Calculated properties

Within PBEsol, Mg3ZnN (space group Pm-3m) is found to have a formation energy per atom of -0.34 eV per atom.
HgSc2Se4 (space group P-42m) was studied in mBEEF, where its formation energy per atom equals -1.18 eV per atom.
Within HSE06, Ta2NbNi (space group P4/mmm, tetragonal) is found to have a formation energy per atom of -0.02 eV per atom.
ZrTeH2 (space group R3m) was studied in HSE06, where its formation energy per atom equals -0.70 eV per atom.
Within LDA, RbKTe (space group P4/nmm) (remark: doubtful: it includes the strain energy of another functional's geometry) is found to have a formation energy per atom of -1.08 eV per atom.
Within HSE06, Y2AsN (space group P4/mmm) is found to have a formation energy per atom of -1.33 eV per atom.
BaHfIrAl (space group F-43m, cubic) was studied in PET-MAD-S 1.6 (machine-learned potential), where its formation energy per atom equals 0.09 eV per atom.
MgCdZn2Te3Se (space group Cm) was studied in PET-OMAD-S (machine-learned potential), where its formation energy per atom equals -0.55 eV per atom.
Zr2AgAs4 (space group P-4m2) was studied in r2SCAN, where its formation energy per atom equals -0.76 eV per atom.
PbZnSeTe (space group P3m1, trigonal) was studied in BLYP, where its formation energy per atom equals -0.52 eV per atom.
Within HSE06, HfTiGe2O8 (space group Cm, monoclinic) is found to have a formation energy per atom of -2.49 eV per atom.
ScCu2Si2 (space group I4/mmm) was studied in SevenNet-0 (machine-learned potential), where its formation energy per atom equals -0.52 eV per atom.
LaCuGa (space group C2/m) was studied in MS0 (remark: doubtful: it includes the strain energy of another functional's geometry), where its formation energy per atom equals -0.49 eV per atom.
Within BEEF-vdW, NaFeO3 (space group R-3, rhombohedral) is found to have a formation energy per atom of -1.35 eV per atom.
Within mBEEF, RhAlBr6 (space group C2, monoclinic) (remark: doubtful: it includes the strain energy of another functional's geometry) is found to have a formation energy per atom of -1.00 eV per atom.
Within BLYP, FeAgNi (space group I4mm) (remark: doubtful: it includes the strain energy of another functional's geometry) is found to have a formation energy per atom of 0.27 eV per atom.
Mg4ZnO5 (space group I4/m, tetragonal) was studied in r2SCAN, where its formation energy per atom equals -2.69 eV per atom.
Ga3BP3Sb (space group P3m1, trigonal) was studied in HSE06, where its formation energy per atom equals -0.07 eV per atom.
Hg5S2SeTe2 (space group R3m, rhombohedral) was studied in optB86b-vdW (remark: doubtful: it includes the strain energy of another functional's geometry), where its formation energy per atom equals -0.10 eV per atom.
SrGa2P2 (space group R-3m, rhombohedral) was studied in r²SCAN+SOC, where its formation energy per atom equals -0.79 eV per atom.
Within LDA, Cr2In (space group I4/mmm, tetragonal) is found to have a formation energy per atom of 0.25 eV per atom.
LaLuNi6Cu4 (space group P6/mmm, hexagonal) was studied in r2SCAN, where its formation energy per atom equals -0.23 eV per atom.
Within HSE06, Ca3W2N6 (space group I4/mmm, tetragonal) is found to have a formation energy per atom of -0.89 eV per atom.
Within HSE06, MgZr3C (space group Pm-3m, cubic) is found to have a formation energy per atom of -0.43 eV per atom.